Simulation summary

A Zn atom (in C2H5Zn; bonded to C, and to 2 O and Ga of the surface) of reacted ZnEt2 (split into C2H5Zn (on Ga and O) and C2H5 (on Ga)) on bare β-Ga2O3(010) (coverage 0.73 per nm²) was studied in r²SCAN+rVV10 (remark: the surface is metastable, as it has a lower form; other products may be lower), where its interatomic distance between bonded Zn and C atoms equals 1.99 Å, its length of the shortest bond from zinc to surface oxygen equals 1.88 Å, its largest Zn(adsorbate)–O(surface) bond distance equals 1.95 Å, its Zn–Ga(surf) bond length equals 2.64 Å and its z − z(top heavy atom of the adsorbate-free surface) equals 0.9 Å. Within r²SCAN+rVV10, a Zn atom (in C2H5Zn; bonded to C, and to As of the surface) of the adsorbed product of the step ZnEt2 → ZnEt* + Et* on clean InAs(110) slab (surface concentration Γ = 0.64 nm⁻²) (remark: the product may have lower forms) is found to have an interatomic distance between bonded Zn and C atoms of 1.94 Å, a Zn–As(surf) bond length of 2.33 Å and a z − z(top heavy atom of the adsorbate-free surface) of 0.9 Å.